Simulation summary

Ag3AuAl4O8 [Imm2] by hybrid DFT (HSE06) (remark: doubtful: it includes the strain energy of another functional's geometry) → energy of mixing from AgAlO2 and AuAlO2 in the P63/mmc structure -9.098 meV/atom